{"compound": "GaN (gallium(III) nitride)", "system": "Sb_N center, charge +1, spin 1/2, about C1 symmetry, nucleus: Ga with 4 N at 1.92 to 1.95 Å, 4.98 Å from the atom with the most spin", "method": "PBEsol on HSE06 geometries", "⁶⁹Ga quadrupole coupling constant [MHz]": -8.15, "spin-up minus spin-down electron count in the atom's Voronoi cell [electrons]": 0.007}